Computed values

crystal & system & theory & remark & piezoelectric coefficient e33 [C m⁻²] & piezoelectric coefficient e31 [C m⁻²] & piezoelectric coefficient e15 [C m⁻²] & e31,f [C m⁻²] \\
\hline
wurtzite ZnS alloyed with Cd at 16.7% of the cation sites & zero stress, one Zn40Cd8S48 special quasirandom structure (SQS), single-domain & r2SCAN+rVV10 & not checked against measurements & 0.28 & -0.20 & -0.15 & -0.29 \\